HSE06 hybrid DFT predicts that Cd2CuGaSe4 (space group I-42m) has a calculated band gap of 1.3 eV. HSE06 hybrid DFT predicts that PtSbSi (space group Pbca) has a calculated band gap of 0.4 eV. r2SCAN meta-GGA predicts that Bi2Mg4O9 (space group P1) (no spin) has a calculated band gap of 1.3 eV. HSE06 hybrid DFT predicts that Cu2MgSiTe4 (space group I-42m) has a calculated band gap of 1.6 eV.